Calculated properties

Q: What does r²SCAN give for LiMg2CoFeS5 (P1)?
A: The elastic shear modulus is 21 GPa and the Young's modulus is 55 GPa.

Task: estimate the r²SCAN result for Ca4MgPtSi2 (I4/mcm).
Answer: elastic shear modulus 32 GPa and Young's modulus 80 GPa

As measured, O2Te (P41212) has a Young's modulus of 45 GPa. As measured, O2Te (tetragonal, P41212) has a shear modulus of 18.99 GPa (298 K, Hill average from single-crystal constants, ultrasonic pulse).
Q: What does r2SCAN+rVV10 give for rutile-type O2Te?
A: The elastic shear modulus is 48 GPa and the Young's modulus is 131 GPa.

Experiment gives BeO (P63mc) a Young's modulus of 345 GPa (ceramic, 99.5% pure). Experiment gives BeO (bromellite, P63mc) a shear modulus of 162 GPa (298 K).
Q: What does r²SCAN give for B1 BeO?
A: The elastic shear modulus is 159 GPa and the Young's modulus is 397 GPa.

Task: estimate the r²SCAN result for Sc2ZrSnO6 (R3).
Answer: elastic shear modulus 55 GPa and Young's modulus 147 GPa

Q: What does r²SCAN give for Co5Si3 (P63/mcm)?
A: The elastic shear modulus is 88 GPa and the Young's modulus is 231 GPa.

Q: What does r2SCAN+U give for Cr2F5NaO (Pmc21)?
A: The elastic shear modulus is 48 GPa and the Young's modulus is 119 GPa.

Q: What does r²SCAN give for IrMn2Pd3Zn3 (P-1)?
A: The elastic shear modulus is 64 GPa and the Young's modulus is 169 GPa.

Q: What does r²SCAN give for LuPtIn (P-62m)?
A: The elastic shear modulus is 36 GPa and the Young's modulus is 98 GPa.

Q: What does r2SCAN+U+rVV10 give for Fe(OH)3·H2O (R3)?
A: The elastic shear modulus is 31 GPa and the Young's modulus is 77 GPa.

Task: estimate the r²SCAN result for GaTi2V5 (Fm-3m).
Answer: elastic shear modulus 56 GPa and Young's modulus 143 GPa

Q: What does r²SCAN give for TiMo6Se6S2 (R-3)?
A: The elastic shear modulus is 36 GPa and the Young's modulus is 93 GPa.

Task: estimate the r2SCAN+rVV10 result for BrIn3Te4 (Pna21).
Answer: elastic shear modulus 11 GPa and Young's modulus 28 GPa

Task: estimate the GGA-PBEsol result for CrIr4Mn (Pmmn).
Answer: elastic shear modulus 192 GPa and Young's modulus 478 GPa

Q: What does r2SCAN+U give for Fe3VO7 (R3m)?
A: The elastic shear modulus is 46 GPa and the Young's modulus is 125 GPa.

Task: estimate the r²SCAN result for N8Ti7W (Fm-3m).
Answer: elastic shear modulus 193 GPa and Young's modulus 478 GPa

Q: What does r²SCAN give for HfNi9Ti2 (P63/mmc)?
A: The elastic shear modulus is 101 GPa and the Young's modulus is 260 GPa.

Q: What does r²SCAN give for Ba7Ir5Ni5O30Rb3 (R3m)?
A: The elastic shear modulus is 54 GPa and the Young's modulus is 139 GPa.

Q: What does r²SCAN give for FeO4Ru (I41md)?
A: The elastic shear modulus is 90 GPa and the Young's modulus is 233 GPa.

Q: What does r²SCAN give for Al2CsI7 (Pnma)?
A: The elastic shear modulus is 3 GPa and the Young's modulus is 7 GPa.

Q: What does r2SCAN+rVV10 give for Cs8AuTl3In8 (R-3c)?
A: The elastic shear modulus is 8 GPa and the Young's modulus is 19 GPa.

Q: What does r²SCAN give for CaMg2P2 (P-3m1)?
A: The elastic shear modulus is 46 GPa and the Young's modulus is 110 GPa.

Q: What does r²SCAN give for IrO8Ru3 (Immm)?
A: The elastic shear modulus is 107.7 GPa and the Young's modulus is 285 GPa.

Task: estimate the GGA-PBEsol result for B2FeNb (Amm2).
Answer: elastic shear modulus 156 GPa and Young's modulus 393 GPa

Task: estimate the GGA-PBEsol result for RbLuGeTeO7 (Ima2).
Answer: elastic shear modulus 77 GPa and Young's modulus 198 GPa

Task: estimate the r2SCAN+U result for AlLi2Mn2NiO8 (C2/m).
Answer: elastic shear modulus 82 GPa and Young's modulus 209 GPa

Q: What does r2SCAN+U give for F36Fe5RbTi5 (P2/m)?
A: The elastic shear modulus is 10 GPa and the Young's modulus is 24 GPa.

Q: What does r²SCAN give for Os2V (I41/amd)?
A: The elastic shear modulus is 148 GPa and the Young's modulus is 387 GPa.

Q: What does r²SCAN give for Zr2VAl3 (P63/mmc)?
A: The elastic shear modulus is 92 GPa and the Young's modulus is 220 GPa.

Q: What does r2SCAN+U give for MgO2V (C2/m)?
A: The elastic shear modulus is 119 GPa and the Young's modulus is 290 GPa.

Task: estimate the r²SCAN result for B2Fe8MgTh (P6/mmm).
Answer: elastic shear modulus 71 GPa and Young's modulus 181 GPa

Task: estimate the r²SCAN result for O4PY (Pnma).
Answer: elastic shear modulus 24 GPa and Young's modulus 58 GPa